Calculated properties

clean TiC(100) surface with an adsorbed In_6 cluster, no reaction with the surface by RPBE (remark: the same calculation in r2SCAN+rVV10 missed its lab check; a larger cell may hold a lower, longer shape) → energy of the heaped or upright form less the flat-lying form 0.19 eV